{"formula": "CdZnIn4O8", "sg": "F-43m", "xc": "MACE-MPA-0 (machine-learned potential)", "lowest optical phonon at the zone centre (negative if imaginary) [cm⁻¹]": 76.33}